Calculated properties

- Ni₃Cu₃Li₂ (Fmmm): LDA (remark: doubtful: the cell and its end members may not have kept one structure) ΔE_mix vs. Pm-3m LiCu₃ and Pm-3m LiNi₃ 0.450 meV atom⁻¹